Calculated properties

Q: What does PBEsol give for rutile TiO$_2$ with 2 Ti replaced by Ga and 1 oxygen vacancy in a supercell of 8 formula units (single-domain (101) thin film coherent with MoO$_2$, at 0 K and constant strain, energetically preferred among sampled configurations, P1 structure, axes of the rutile parent cell) (remark: the same calculation in r2SCAN+rVV10 missed its lab check; for one orientation of the dopants; undoped rutile TiO2 comes out much too soft)?
A: The average static permittivity ⟨ε$_s$⟩ is 70.4, the static dielectric constant ε$_s$ normal to the film plane is 49.4, the ε$_a$(0) is 51.5, the static relative permittivity along the b axis is 105 and the c-axis static dielectric constant is 54.7.

Q: What does LDA give for tetragonal (P42/nmc) HfO$_2$ co-doped with La on 6.25% and Sc on 6.25% of the cation sites, with compensating vacancies on 3.12% of the O sites (fully relaxed, single Hf$_{28}$La$_2$Sc$_2$O$_{62}$ SQS) (remark: the same calculation in r2SCAN+rVV10 missed its lab check; the tetragonal cell is distorted, and is tetragonal only on average)?
A: The ε$_r$^S (static, mean) is 34.2, the smallest principal static relative permittivity, strain-clamped is 25.1, the intermediate principal clamped static permittivity ε^S is 30.7 and the highest principal static k value at fixed strain is 46.7.

Task: estimate the r2SCAN result for tetragonal (P42/nmc) ZrO$_2$ doped with 6.25 at.% Ti (cation basis) (on a (111) polar-phase template at -3% epitaxial strain, in its own energetically favored orientation, one Zr$_{30}$Ti$_2$O$_{64}$ quasirandom configuration) (remark: the same calculation in r2SCAN+rVV10 missed its lab check; the tetragonal cell is distorted, and is tetragonal only on average).
Answer: ε$_r$^S (static, mean) 36.5, static relative permittivity perpendicular to the film plane, strain held fixed, 4-fold axis inclined about 55° to the normal 38.7, smallest principal static relative permittivity, strain-clamped 16.8, intermediate principal clamped static permittivity ε^S 41.7 and highest principal static k value at fixed strain 51.0

Q: What does LDA give for Sc/Ta co-substituted Pca2₁ Hf$_{0.5}$Zr$_{0.5}$O$_2$ (Sc on 3.12% of cation sites, Ta on 3.12% of cation sites) (fully relaxed, single Hf$_{15}$Zr$_{15}$ScTaO$_{64}$ SQS)?
A: The ε$_r$^S (static, mean) is 22.9, the static dielectric constant for E ∥ a (long axis), clamped cell is 20.3, the clamped static relative permittivity along b is 25.3 and the static relative permittivity ε$_r$ along the polar c-axis at constant strain is 23.2.

Q: What does PBEsol give for O-deficient, Dy-doped monoclinic ZrO$_2$ (P21/c), 18.8% of cation sites holding Dy and 4.69% of O sites empty for charge neutrality (fully relaxed, single Zr$_{26}$Dy$_6$O$_{61}$ SQS)?
A: The ε$_r$^S (static, mean) is 19.7, the smallest principal static relative permittivity, strain-clamped is 17.4, the intermediate principal clamped static permittivity ε^S is 20.2 and the highest principal static k value at fixed strain is 21.5.

Q: What does r²SCAN+rVV10 with PBEsol's Born charges and ε∞ give for a rocksalt-structured MgO/BeO superlattice with (001) interfaces (7 and 1 cation planes in turn, stress-free, space group P21, pseudocubic axes a ≤ b, single domain at 0 K and fixed strain) (remark: not checked against measurements; functionals give different space groups; r2SCAN+rVV10 misses the rise in permittivity seen in real (Be,Mg)O films)?
A: The average static permittivity ⟨ε$_s$⟩ is 9.84, the out-of-plane static dielectric constant is 10.9, the ε$_a$(0) is 9.23, the static relative permittivity along the b axis is 9.42 and the c-axis static dielectric constant is 10.9.

Q: What does PBEsol give for O-site co-substituted SrTiO$_3$ perovskite (1 N + 1 F, 4-f.u. cell) (most stable configuration found, fully relaxed, P1 symmetry, pseudocubic a ≤ b ≤ c, clamped single-domain values at 0 K) (remark: the same calculation in r2SCAN+rVV10 missed its lab check; a very soft mode makes the permittivity uncertain along one axis; functionals give different space groups; the cell is polar, so this may be a frozen ferroelectric's response; omits the quantum motion that keeps real SrTiO3 non-polar)?
A: The average static permittivity ⟨ε$_s$⟩ is 102, the ε$_a$(0) is 121, the static relative permittivity along the b axis is 131 and the c-axis static dielectric constant is 53.3.

Task: estimate the r²SCAN+rVV10 with PBEsol's Born charges and ε∞ result for rutile-type TiO$_2$ with 4 substitutional Ta and 1 vacancy, both on the Ti sublattice, per 16 formula units (most stable configuration found, fully relaxed cell, F$_{222}$ symmetry, parent rutile axes a ≤ b, monodomain response at 0 K and fixed strain) (remark: this method missed its lab check; the rutile cell can't hold a distortion that may lower it; functionals disagree on whether it's polar; undoped rutile TiO2 comes out much too soft).
Answer: average static permittivity ⟨ε$_s$⟩ 530, ε$_a$(0) 710, static relative permittivity along the b axis 710 and c-axis static dielectric constant 171

Task: estimate the HSE06 result for monoclinic P21/c HfO$_2$ co-doped with Gd (6.25%) and Ta (6.25%) on the cation sublattice (fully relaxed, single Hf$_{28}$Gd$_2$Ta$_2$O$_{64}$ SQS).
Answer: ε$_r$^S (static, mean) 17.8, smallest principal static relative permittivity, strain-clamped 14.8, intermediate principal clamped static permittivity ε^S 18.4 and highest principal static k value at fixed strain 20.2

Task: estimate the PBEsol result for o-Hf$_{0.5}$Zr$_{0.5}$O$_2$ (Pca2₁, polar) (film orientation (001), 0% biaxial strain, Hf$_{16}$Zr$_{16}$O$_{64}$ simulation cell, one quasi-random structure) (remark: not checked against measurements).
Answer: ε$_r$^S (static, mean) 24.2, out-of-plane static dielectric constant at fixed strain 24.6, ⟨ε$_∞$⟩ 5.33, static dielectric constant for E ∥ a (long axis), clamped cell 21.3, clamped static relative permittivity along b 26.8 and static relative permittivity ε$_r$ along the polar c-axis at constant strain 24.6

Task: estimate the LDA result for P42/nmc-phase ZrO$_2$ with 3.12% Ge cation substitution and uncompensated vacancies on 3.12% of the O sites (fully relaxed, single Zr$_{31}$GeO$_{62}$ SQS) (remark: the same calculation in r2SCAN+rVV10 missed its lab check).
Answer: ε$_r$^S (static, mean) 37.7, smallest principal static relative permittivity, strain-clamped 23.4, intermediate principal clamped static permittivity ε^S 44.1 and highest principal static k value at fixed strain 45.8

Q: What does r2SCAN give for tetragonal Hf$_{0.5}$Zr$_{0.5}$O$_2$:Y,Nb (P42/nmc, 12.5% Y and 12.5% Nb relative to all cations) (fully relaxed, single Hf$_{12}$Zr$_{12}$Y$_4$Nb$_4$O$_{64}$ SQS) (remark: the same calculation in r2SCAN+rVV10 missed its lab check)?
A: The ε$_r$^S (static, mean) is 38.9, the smallest principal static relative permittivity, strain-clamped is 21.8, the intermediate principal clamped static permittivity ε^S is 45.0 and the highest principal static k value at fixed strain is 50.0.

Q: What does PBEsol give for P42/nmc tetragonal Hf$_{0.5}$Zr$_{0.5}$O$_2$, Cd on 3.12% of cation sites, compensating O vacancies on 1.56% of O sites (fully relaxed, single Zr$_{16}$Hf$_{15}$CdO$_{63}$ SQS) (remark: the same calculation in r2SCAN+rVV10 missed its lab check)?
A: The ε$_r$^S (static, mean) is 66.1, the smallest principal static relative permittivity, strain-clamped is 20.4, the intermediate principal clamped static permittivity ε^S is 76.1 and the highest principal static k value at fixed strain is 101.8.

Task: estimate the r2SCAN result for monoclinic (P21/c) Hf0.5Zr0.5O2 with Al on 6.25% of the cation sites and compensating vacancies on 1.56% of the O sites (clamped to the polar phase's (001) plane at -1% biaxial strain, in its own lowest orientation, one quasi-random Hf15Zr15Al2O63 cell) (remark: not checked against measurements).
Answer: ε$_r$^S (static, mean) 18.1, zero-frequency out-of-plane permittivity, strain-clamped, with the long axis along the film normal and an in-plane twofold axis 15.7, ⟨ε$_∞$⟩ 4.62, smallest principal static relative permittivity, strain-clamped 15.2, intermediate principal clamped static permittivity ε^S 19.0 and highest principal static k value at fixed strain 20.1

Q: What does PBEsol give for NaCl-type MgO with 2 Be substituted for Mg per 16 formula units (one quasi-random cell, (111) film clamped to the lattice of TiN, space group P1, pseudocubic axes a ≤ b ≤ c, single domain at 0 K and fixed strain) (remark: the same calculation in r2SCAN+rVV10 missed its lab check; r2SCAN+rVV10 misses the rise in permittivity seen in real (Be,Mg)O films)?
A: The average static permittivity ⟨ε$_s$⟩ is 10.4, the static dielectric constant ε$_s$ normal to the film plane is 10.2, the ε$_a$(0) is 10.1, the static relative permittivity along the b axis is 10.2 and the c-axis static dielectric constant is 11.0.

Q: What does r2SCAN give for HfO$_2$ with the monoclinic P21/c structure and 6.25% cationic substitution by Ti (on a (111) polar-phase template at 0% epitaxial strain, in its own energetically favored orientation, one Hf$_{30}$Ti$_2$O$_{64}$ quasirandom configuration) (remark: not checked against measurements; the monoclinic phase is strongly distorted)?
A: The ε$_r$^S (static, mean) is 26.6, the static out-of-plane κ at fixed strain, long axis ≈55° and twofold axis ≈55° from the film normal, normal within its acute angle is 21.4, the ⟨ε$_∞$⟩ is 4.63, the smallest principal static relative permittivity, strain-clamped is 16.3, the intermediate principal clamped static permittivity ε^S is 24.8 and the highest principal static k value at fixed strain is 38.7.